Calculated properties

Formula	System	Theory	Remark	Isotropic ¹⁷O hyperfine constant a_iso [MHz]	¹⁷O HFC tensor principal value of least magnitude [MHz]	Principal ¹⁷O HFCC (middle in magnitude) [MHz]	¹⁷O hyperfine principal value (largest in magnitude) [MHz]
low-density a-InGaZnO₄ (ρ = 5.24 g/cm³)	O atom (neighbours Ga at 1.82 Å (which has 3 O), Zn at 1.86 Å (3 O), In at 2.26 Å (5 O); 2.61 Å from the defect) at an O vacancy (charge +1; the missing O was bonded to 2 Ga and 2 Zn; nearest metals Ga at 1.7 Å, Ga at 1.9 Å, Zn at 2.5 Å, Zn at 3.3 Å and Zn at 3.7 Å)	HSE06 on r2SCAN geometries	not checked against measurements; a learned potential made the glass; this form is never the stable one in HSE06	-33.5	-22.2	-22.6	-55.9